DFT results

| Compound | Symmetry | Case | Functional | Remark | Result |
|---|---|---|---|---|---|
| BiCa2CoO6 | C2/m | - | PET-OMat-S (machine-learned potential) | - | mean atomic volume 12.8 A^3/atom |
| Cu5Ta | P4/mmm | - | HSE06 | - | theoretical band gap 0.00 eV |
| MoCo5 | Cmmm | -3% biaxial strain in the (100) plane | BEEF-vdW | - | N(E) within ~0.2 eV of E_F 1.155 states/eV per atom; near-E_F spin polarization -38.69 %; maximum site-projected spin moment 1.363 Bohr magnetons |
| C10H6Tl2F4N4 | C2/m | - | DD-r²SCANH | - | theoretical band gap 4.12 eV |
| Sn3PbO8 | Pm | -1% biaxial strain in the (001) plane | r²SCAN | - | mean atomic volume 12.1 A^3/atom |
| Co6Ge4Pd | P3m1 | - | HSE12 | doubtful | mean atomic volume 13.9 A^3/atom |
| tetradymite-type Bi2Te2Se | R-3m | - | HSE06+D3 | - | mean atomic volume 32.6 A^3/atom |
| C3I3N3 | R-3c | at 1.5 gigapascals | r²SCAN+rVV10 | - | mean atomic volume 19.8 A^3/atom |
| Al3As4In2P | Imm2 | - | r²SCAN+D3(BJ) | doubtful: it includes the strain energy of another functional's geometry | E_form -0.50 eV atom⁻¹ |
| InOTe2Y | P4/nmm | - | GGA-PBEsol | - | theoretical band gap 0.00 eV |
| Al4Ga4Se7Te | P3m1 | - | HSE06+D3(BJ) | - | theoretical direct gap E_g,dir 1.851 eV |
| CuFO | Pna21 | - | rVV10 | - | N(E) within ~0.4 eV of E_F 0.581 states/eV per atom; near-E_F spin polarization -8.12 %; maximum site-projected spin moment 0.221 Bohr magnetons |
| WTaMoNi5 | Cm | - | LDA | - | theoretical band gap 0.00 eV |
| AlInIr2Mg2Ti2 | P-4m2 | -0.5% (001) biaxial strain | evGW0@r²SCAN | - | energy at which optical absorption first reaches 10 per micrometre 1.718 eV; reflectance at 589 nm 55.63 %; real part of the complex refractive index at 589 nm 6.150; extinction coefficient at 589 nm 2.079; real part of the complex refractive index at 193 nm 1.485; extinction coefficient at 193 nm 2.509 |
| LiBGeS4 | I-4 | - | GGA-PBEsol | - | B_0 44 GPa |
| MoO8WZr | Cm | +1.5% axial strain along [010] at fixed cross-section | SevenNet-0 (machine-learned potential) | - | strain energy 1.071 meV per atom; uniaxial stress (tension positive) 1.326 GPa |
| Al3AuHf3Rh2 | P-62m | - | MS-B86bl | - | theoretical band gap 0.00 eV |
| CdCr2GeO6 | R3 | - | DD-RSH-CAM | - | net spin moment 0.60 Bohr magnetons per atom |
| VAu | P4/mmm | - | r²SCAN | - | E_form -0.08 eV atom⁻¹ |
| B3PTa4 | R-3m | - | optPBE-vdW | - | theoretical band gap 0.00 eV |
| SnBi4S7 | Cm | -4.5% uniaxial strain along [100] | GGA-PBEsol | - | mean atomic volume 24.5 A^3/atom |
| BaSbY | I4/mmm | - | PET-MAD-S 1.6 (machine-learned potential) | - | Hill-averaged shear modulus G_H 21.16 GPa; VRH Young's modulus 53.62 GPa; elastic stiffness constant C11 62.10 GPa; elastic stiffness constant C12 28.65 GPa; elastic stiffness constant C13 23.29 GPa; elastic stiffness constant C33 70.71 GPa |
| AlInS2 | C2/m | - | OFR2 | - | N(E) within ~0.2 eV of E_F 0.048 states/eV per atom |
| Be2CuInTe4 | I-42m | - | GGA-PBEsol | - | theoretical band gap 0.69 eV |